Calculated properties

[r²SCAN+rVV10] α-cristobalite SiO2(101) with 4.9 single silanols per nm², band of the Si-O stretch of OH bonded to Si (mixed with the motion of the slab's own bonds; the higher in wavenumber of 2 such; one mode per cell) at the reacting site before the step O-HfI3* + H2O → O-HfI2(OH)* + HI (earlier: HfI4 binds at O-H and loses I as HI), 1.6 nm² cell: average bond length for the stretching mode = 1.612 Å, longitudinal Cartesian force constant between the bonded atoms = 29.5 eV/Å², participation of the named motion in the band = 75 %